Q: What does DFT (r2SCAN) give for an O atom (bonded to 1 In and 2 Ga; 3.58 Å from the defect) at an O vacancy holding two H (charge 0; as two H on metals; the missing O was bonded to 2 In and 2 Zn; nearest metals Zn at 1.8 Å, Zn at 2.0 Å, In at 2.2 Å, Ga at 3.4 Å and Ga at 3.5 Å) in a-InGaZnO4 obtained at a quenching rate of 270 K ps⁻¹ (remark: not checked against measurements; a learned potential made the glass; includes a lasting rearrangement of the glass; with the core hole its sign may differ)?
A: The initial-state O 1s core-level binding energy shift relative to the O average in the defect-free film is 0.04 eV and the initial-state ΔBE(O 1s) vs. the same atom without the defect is 0.28 eV.